Computed values

crystal  space group  system  theory  remark  result
HfZrO4  P-1  interstitial W, an ordered alloy  r2SCAN  the spin is unsure; a lower state may be missing  unpaired electrons (charge +6) 0.0; unpaired electrons (charge +5) 1; unpaired electrons (charge +3) 1; unpaired electrons (charge +2) 0.0; unpaired electrons (charge +1) 1; unpaired electrons (charge 0) 0.0
monoclinic zirconium oxide  -  C atom occupying a Zr lattice site  r2SCAN  -  unpaired electrons (charge 0) 0.0; unpaired electrons (charge -1) 1; unpaired electrons (charge -2) 0.0; local moment on the C atom (charge -1, in its PAW sphere) 0.42 μB